DFT results

With DFT-PBE, we obtain for germanium incorporated on the silicon sublattice (site 4 of 5) in Co4NiSi10 (cobalt nickel silicide) (space group C2/m) (1 in 30) a substitutional energy of 0.63 eV.